Calculated properties

r2SCAN run on La2NiPt3Sb4 (space group P-4m2) finished: interband ε2 at 3 eV = 12, interband ε2 at 5 eV = 8.2
r2SCAN run on Ta3C2 (space group R-3c) finished: interband ε2 at 3 eV = 14, interband ε2 at 5 eV = 11
r²SCAN+rVV10 run on BiY4TeSe2 (space group P2/m) finished: interband ε2 at 3 eV = 7.3, interband ε2 at 5 eV = 8.0
r2SCAN run on Zn2Ag8Sc (space group C2/m) finished: interband ε2 at 0.5 eV = 78, interband ε2 at 0.75 eV = 58, interband ε2 at 1 eV = 54, interband ε2 at 1.25 eV = 45, interband ε2 at 1.5 eV = 36, interband ε2 at 2 eV = 19
r2SCAN run on Pt14NbTi (space group P4/mmm) finished: interband ε2 at 3 eV = 18, interband ε2 at 5 eV = 6.1
r²SCAN+U run on Pt2CoO6 (space group P-31m) finished: interband ε2 at 0.5 eV = 41, interband ε2 at 0.75 eV = 14, interband ε2 at 1 eV = 4.5, interband ε2 at 1.25 eV = 3.8, interband ε2 at 1.5 eV = 3.9, interband ε2 at 2 eV = 2.5
r2SCAN run on RhZrSi (space group P-62m) finished: interband ε2 at 3 eV = 18, interband ε2 at 5 eV = 9.6
r2SCAN run on Zn9AuPd2 (space group P4/mmm) finished: interband ε2 at 0.5 eV = 59, interband ε2 at 0.75 eV = 24, interband ε2 at 1 eV = 9.5, interband ε2 at 1.25 eV = 6.0, interband ε2 at 1.5 eV = 11, interband ε2 at 2 eV = 13
r2SCAN run on InGa12Al6 (space group R-3m) finished: interband ε2 at 0.5 eV = 346, interband ε2 at 0.75 eV = 179, interband ε2 at 1 eV = 120, interband ε2 at 1.25 eV = 69, interband ε2 at 1.5 eV = 46, interband ε2 at 2 eV = 25
r2SCAN run on Ga6Mg5 (space group Cmmm) finished: interband ε2 at 3 eV = 21, interband ε2 at 5 eV = 3.7
r2SCAN run on AgTiZrHf (space group P4mm) finished: interband ε2 at 0.5 eV = 62, interband ε2 at 0.75 eV = 40, interband ε2 at 1 eV = 32, interband ε2 at 1.25 eV = 45, interband ε2 at 1.5 eV = 47, interband ε2 at 2 eV = 28
r2SCAN run on Y5ON4 (space group Immm) finished: interband ε2 at 3 eV = 2.7, interband ε2 at 5 eV = 3.7
r2SCAN run on MnPt6Cu (space group Fm-3m) finished: interband ε2 at 0.5 eV = 102, interband ε2 at 0.75 eV = 92, interband ε2 at 1 eV = 61, interband ε2 at 1.25 eV = 36, interband ε2 at 1.5 eV = 28, interband ε2 at 2 eV = 22
r2SCAN run on Pd4MgCa2Si3 (space group P-4m2) finished: interband ε2 at 0.5 eV = 71, interband ε2 at 0.75 eV = 51, interband ε2 at 1 eV = 32, interband ε2 at 1.25 eV = 21, interband ε2 at 1.5 eV = 18, interband ε2 at 2 eV = 10
r2SCAN run on C40 NbSi2 (space group P6222) finished: interband ε2 at 3 eV = 21, interband ε2 at 5 eV = 19
r2SCAN run on RhPtO2 (space group R-3m) finished: interband ε2 at 3 eV = 14, interband ε2 at 5 eV = 3.0